Calculated properties

HSE06+D3 run on WCl6 [R-3], at 3 GPa (remark: doubtful) finished: electron effective mass = 0.94 m0